Simulation summary

Within a mean-field microkinetic model on RPBE//rev-vdW-DF2 (worse than guessing on published processes), the RuCp(CO)2Et/purge/O3/purge/H2/purge sequence for thermal ALD of Ru on Ru(0001) (doses: 10 Pa for 2 s then 100 Pa for 10 s then 100 Pa for 10 s, with 5 s purges) (remark: this model missed its lab check; the model has no sink for the precursor's carbon, so any that stays limits growth; no sign that the precursor is stable) is found to have an ALD window upper limit (scan range 50–400 °C) of 325 °C.
Within a mean-field microkinetic model on r2SCAN+rVV10//rev-vdW-DF2 (worse than guessing on published processes), thermal ALD of Ir on Ir(111) using Ir(CH2CHCH2)3 and H2O (doses: 10 Pa for 2 s then 100 Pa for 10 s, with 5 s purges) (remark: this model missed its lab check; the precursor already loosens a ligand as it lands; the model has no sink for the precursor's carbon, so any that stays limits growth; no sign that the precursor is stable) is found to have an ALD window upper limit (scan range 50–400 °C) of 300 °C.
thermal ALD of IrSi on Si-terminated IrSi(011) (b < a < c) using Ir(acac)(CO)2 followed by SiH2Cl2 (doses: 10 Pa for 2 s then 100 Pa for 10 s, with 5 s purges, acac: acetylacetonate) was studied in a mean-field microkinetic model on optB88-vdW//rev-vdW-DF2 (worse than guessing on published processes) (remark: this model missed its lab check; growth from the precursor alone may be false; the precursor already loosens a ligand as it lands; the model has no sink for the precursor's carbon, so any that stays limits growth; no sign that the precursor is stable; some by-products' volatility is assumed; saturation is unsure, as dense layers rebuild the surface; a dose's limit may be the assumed depth at some temperatures; near this end, the cycles swing, perhaps falsely, and their mean is taken), where its ALD window upper limit (scan range 50–400 °C) equals 400 °C.
the Rh(acac)(CO)2/NH3/H2 thermal ALD process for Rh on Rh(111) (doses: 10 Pa for 2 s then 100 Pa for 10 s then 100 Pa for 10 s, with 5 s purges, acac: acetylacetonate) was studied in a mean-field microkinetic model on optB88-vdW//rev-vdW-DF2 (worse than guessing on published processes) (remark: this model missed its lab check; the model has no sink for the precursor's carbon, so any that stays limits growth; no sign that the precursor is stable; saturation is unsure, as dense layers rebuild the surface), where its ALD window upper limit (scan range 50–400 °C) equals 225 °C.
Within a mean-field microkinetic model on RPBE//rev-vdW-DF2 (worse than guessing on published processes), three-step thermal ALD of IrAl with IrCl(CO)3, AlI3 and H2 pulses, in that order, on IrAl(110) with mixed Al–Ir termination (doses: 10 Pa for 2 s then 100 Pa for 10 s then 100 Pa for 10 s, with 5 s purges) (remark: this model missed its lab check; growth from the precursor alone may be false; the model has no sink for the precursor's carbon, so any that stays limits growth; no sign that the precursor is stable; saturation is unsure, as dense layers rebuild the surface; a dose's limit may be the assumed depth at some temperatures) is found to have an ALD window upper limit (scan range 50–400 °C) of 200 °C.
thermal ALD of CoAl on Al/Co-terminated CoAl(110) from Co(Me-amd)2, then Al(CH3)2Cl, then H2 (doses: 10 Pa for 2 s then 100 Pa for 10 s then 100 Pa for 10 s, with 5 s purges, Me-amd: N,N'-dimethylacetamidinate) was studied in a mean-field microkinetic model on rev-vdW-DF2 (worse than guessing on published processes) (remark: this model missed its lab check; the model has no sink for the precursor's carbon, so any that stays limits growth; no sign that the precursor is stable; the precursor may go on decomposing, so the real window may end far lower; the film may be impure), where its ALD window upper limit (scan range 50–400 °C) equals 400 °C.
thermal ALD of PtSi on Si-terminated PtSi(011) (b < a < c setting) using Pt(CH2CHCH2)2 followed by SiH3N(CH3)2 (doses: 10 Pa for 2 s then 100 Pa for 10 s, with 5 s purges) was studied in a mean-field microkinetic model on rev-vdW-DF2 (worse than guessing on published processes) (remark: this model missed its lab check; growth from the precursor alone may be false; the model has no sink for the precursor's carbon, so any that stays limits growth; no sign that the precursor is stable; saturation is unsure, as dense layers rebuild the surface; rests on which adsorbates are assumed to crowd each other; the precursor may go on decomposing, so the real window may end far lower; the film may be impure), where its ALD window upper limit (scan range 50–400 °C) equals 75 °C.
Within a mean-field microkinetic model on rev-vdW-DF2 (worse than guessing on published processes), thermal ALD of Ni2Si on Ni-terminated δ-Ni2Si(100) (axes b < a < c) from Ni(tmeda)Cl2, then SiCl4, then H2 (doses: 10 Pa for 2 s then 100 Pa for 10 s then 100 Pa for 10 s, with 5 s purges, tmeda: tetramethylethylenediamine) (remark: this model missed its lab check; growth from the precursor alone may be false; the model has no sink for the precursor's carbon, so any that stays limits growth; no sign that the precursor is stable; rests on which adsorbates are assumed to crowd each other; the film may be impure; a dose's limit may be the assumed depth at some temperatures) is found to have an ALD window upper limit (scan range 50–400 °C) of 225 °C.
molybdenum thermal ALD on Mo(321), precursor Mo(C6H6)2, second reactant O2, third reactant H2 (doses: 10 Pa for 2 s then 100 Pa for 10 s then 100 Pa for 10 s, with 5 s purges) was studied in a mean-field microkinetic model on optB88-vdW//rev-vdW-DF2 (worse than guessing on published processes) (remark: this model missed its lab check; every site acts as a step edge in the model; the precursor already loosens a ligand as it lands; the model has no sink for the precursor's carbon, so any that stays limits growth; no sign that the precursor is stable; saturation is unsure, as dense layers rebuild the surface), where its ALD window upper limit (scan range 50–400 °C) equals 400 °C.